formula, symmetry, system, theory, result
BaV₈O₂₁, P-1, Si_V, "the study of a defect (r2SCAN, along one configuration coordinate)", Huang-Rhys factor of the defect 18.0; width of the acceptor-related luminescence band at room temperature 0.573 eV
YAl₇N₈, Cm, Be_Al, "the study of a defect (r2SCAN, along one configuration coordinate)", Huang-Rhys factor of the defect 12.8; width of the acceptor-related luminescence band at room temperature 0.655 eV
Y₃ScO₆, Ia-3, N_O, "the study of a defect (r2SCAN, along one configuration coordinate)", Huang-Rhys factor of the defect 17.4; width of the acceptor-related luminescence band at room temperature 0.607 eV
Bi₂(SeO₃)₂(SeO₄), C2/c, N_O, "the study of a defect (r2SCAN, along one configuration coordinate)", Huang-Rhys factor of the defect 15.2; width of the acceptor-related luminescence band at room temperature 0.693 eV
RbScSe2, R-3m, As on Se's site, r2SCAN+rVV10, Huang-Rhys factor of the defect 17.6; width of the acceptor-related luminescence band at room temperature 0.37 eV
Cu₂GeO₃, Cc, N_O, "the study of a defect (r2SCAN, along one configuration coordinate)", Huang-Rhys factor of the defect 9.9; width of the acceptor-related luminescence band at room temperature 0.28 eV
Ra₄GeSiS₈, Pmc2₁, K_Ra, "the study of a defect (r2SCAN+rVV10, along one configuration coordinate)", Huang-Rhys factor of the defect 36.1
GaAl₇N₈, Cm, Be_Al, "the study of a defect (r2SCAN, along one configuration coordinate)", Huang-Rhys factor of the defect 17.0; width of the acceptor-related luminescence band at room temperature 0.678 eV
AgBO₂, Cc, N_O, "the study of a defect (r2SCAN, along one configuration coordinate)", Huang-Rhys factor of the defect 5.7; width of the acceptor-related luminescence band at room temperature 0.503 eV
24R-SiC, -, B_C, "the study of a defect (r2SCAN, along one configuration coordinate)", Huang-Rhys factor of the defect 3.7; width of the acceptor-related luminescence band at room temperature 0.43 eV
Ca₇V₃N₉, P2₁/m, Ti_V, "the study of a defect (r2SCAN, along one configuration coordinate)", Huang-Rhys factor of the defect 5.1; width of the acceptor-related luminescence band at room temperature 0.38 eV
Te₂SeO₇, Pmn2₁, Cr_Te, "the study of a defect (r2SCAN+rVV10, along one configuration coordinate)", Huang-Rhys factor of the defect 113.4